* amorphous InGaZnO4, Zn atom (bonded to 4 O at 1.91 to 2.05 Å), defect-free, quenched sample 8: r2SCAN with semicore states (remark: such values missed their lab check; a learned potential made the glass) ⁶⁷Zn NMR quadrupolar coupling parameter C_Q 21.8 MHz